Computed values

- α-Ga<sub>2</sub>O<sub>3</sub>, Ga-site Cu, defect conc. 1E20/cm³, zero charge, 2 unpaired e⁻, temp. 300 K, relaxation-time approx.: r2SCAN + T-matrix and Boltzmann transport (remark: this method missed its lab check; leaves out scattering by the defect's spin or reorientation) ν at 50% cumulative κ<sub>L</sub> 2.6 THz, phonon MFP at 50% thermal conductivity accumulation 70 nm
- zinc-blende ZnSe, Se-site As, defect charge -1, conc. 1E20 cm-3, temp. 300 K, relaxation-time approx., w/o free-carrier scattering: HSE06 (partly with r2SCAN force constants) + T-matrix and Boltzmann transport (remark: the same calculation in r2SCAN missed its lab check on dopants that give free carriers; the defect's scattering is probably a little low; the change in the bonds probably reaches beyond the atoms calculated) ν at 50% cumulative κ<sub>L</sub> 1.4 THz, phonon MFP at 50% thermal conductivity accumulation 100 nm